First-principles data

formula  symmetry  method  result
WRh5Ir4  P1  r2SCAN  electrons per atom (filled shells, W 5d) 4.7; band centre from the Fermi level (filled shells, W 5d) -3.67 eV; electrons per atom (filled shells, Rh 4d) 8.2; band centre from the Fermi level (filled shells, Rh 4d) -3.26 eV; electrons per atom (filled shells, Ir 5d) 7.8; band centre from the Fermi level (filled shells, Ir 5d) -3.77 eV
NaHg2TcO4  I-4m2  r²SCAN+rVV10  electrons per atom (filled shells, Hg 5d) 10; band centre from the valence band top (filled shells, Hg 5d) -4.79 eV; electrons per atom (filled shells, Tc 4d) 4.2; band centre from the valence band top (filled shells, Tc 4d) -6.35 eV; electrons per atom (filled shells, O 2p) 4.7; band centre from the valence band top (filled shells, O 2p) -3.94 eV
CsTl3Te2  Immm  r²SCAN+rVV10  electrons per atom (filled shells, Cs 5p) 5.9; band centre from the valence band top (filled shells, Cs 5p) -9.24 eV; electrons per atom (filled shells, Tl 6s) 1.8; band centre from the valence band top (filled shells, Tl 6s) -5.43 eV; electrons per atom (filled shells, Tl 6p) 1.2; electrons per atom (filled shells, Te 5s) 1.8
Ba3CeNp2O9  P-3m1  r²SCAN+U  electrons per atom (filled shells, Ba 5p) 5.9; band centre from the valence band top (filled shells, Ba 5p) -13.36 eV; electrons per atom (filled shells, Ce 5d) 1.5; band centre from the valence band top (filled shells, Ce 5d) -4.12 eV; electrons per atom (filled shells, Ce 4f) 0.9; band centre from the valence band top (filled shells, Ce 4f) -2.69 eV